First-principles data

LuScTi4Ni8Pd10 in P4mm by DFT (r2SCAN) → formation energy per atom -0.60 eV/atom
Ni24Zn8N7 in Pm-3m by DFT (r2SCAN) → formation energy per atom -0.16 eV/atom
Sc5GeS5 in C2/m by DFT (r2SCAN) → formation energy per atom -1.98 eV/atom
KSc$_{12}$Te$_{15}$ in P$\bar{6}$2m, no. 189 by r²SCAN+rVV10 → formation energy per atom -1.40 eV/atom
RbAl$_2$Hf$_2$N$_5$ in P$\bar{3}$m1, no. 164 by r²SCAN+rVV10 → formation energy per atom -1.54 eV/atom
Ga$_6$SbBr$_6$Cl$_5$ in C2, no. 5 by rev-vdW-DF2 → formation energy per atom -0.78 eV/atom
La3YSi4O13 in P-1 by DFT (r2SCAN) → formation energy per atom -3.40 eV/atom
CaPbTe$_2$ in I4$_1$/amd, no. 141 by r²SCAN+rVV10 → formation energy per atom -1.20 eV/atom
Bi$_{23}$Cu$_8$CmO$_{48}$ in C2, no. 5 by r²SCAN+U → formation energy per atom -1.23 eV/atom
Cu$_2$InS$_3$ in Cc, no. 9 by DFT (r2SCAN) → formation energy per atom -0.53 eV/atom
Y$_{12}$MgCo$_{35}$B$_{24}$ in Cmmm, no. 65 by DFT (r2SCAN) → formation energy per atom -0.37 eV/atom
Rh$_4$Zr$_3$Te$_4$ in I$\bar{4}$2m, no. 121 by DFT (r2SCAN) → formation energy per atom -0.97 eV/atom
Sr$_3$WO$_6$ in R$\bar{3}$, no. 148 by DFT (r2SCAN) → formation energy per atom -2.98 eV/atom
ordered GaSb$_{0.2}$As$_{0.8}$ in I$\bar{4}$, no. 82 by DFT (r2SCAN) → formation energy per atom -0.40 eV/atom
Ti2TaB6 in P6/mmm by DFT (r2SCAN) → formation energy per atom -1.01 eV/atom
SnTaS$_2$ in P6$_3$/mmc, no. 194 by r²SCAN+rVV10 → formation energy per atom -0.97 eV/atom
Sr$_3$Nd$_8$Ni$_8$Sb$_8$Te$_3$ in Imm2, no. 44 by r²SCAN+rVV10 → formation energy per atom -1.12 eV/atom
ordered HfOs$_2$Sn$_{0.5}$Si$_{0.5}$ in P4/mmm, no. 123 by DFT (r2SCAN) → formation energy per atom -0.40 eV/atom
Mn8Si in Fmm2 by DFT (r2SCAN) → formation energy per atom -0.07 eV/atom
pyrite-type RhSe$_2$ by r²SCAN+D3 → formation energy per atom -0.48 eV/atom
ordered HfGe$_{0.4}$Si$_{0.6}$O$_4$ in I$\bar{4}$, no. 82 by DFT (r2SCAN) → formation energy per atom -3.15 eV/atom
BaY$_2$SiO$_3$N$_2$ in Fmmm, no. 69 by PBE0 → formation energy per atom -2.50 eV/atom
MgCdAuI$_5$ in C2/m, no. 12 by r²SCANh → formation energy per atom -0.76 eV/atom
CsRbTe2 in Pmc21 by r²SCAN+rVV10 → formation energy per atom -1.06 eV/atom